Simulation summary

PET-MAD-S 1.6+D3(BJ) (machine-learned potential) run on Bi₂Sb₂STe₅ (P2/m), +1.5% biaxial strain in the (001) plane finished: volume per atom = 33 Å³/atom
PET-OMat-S+D3(BJ) (machine-learned potential) run on Xe (Fmmm) finished: ΔE vs. HCP = 12.97 meV atom⁻¹
PBEsol run on Ni₆InGaN (P4₂/mmc) finished: enthalpy of formation = -0.2 eV atom⁻¹
PET-OMat-S+D3(BJ) (machine-learned potential) run on Sn₂PtS₆ (C2/m) (remark: without LO-TO splitting) finished: highest phonon wavenumber at q = 0 (without LO–TO splitting) = 337 cm-1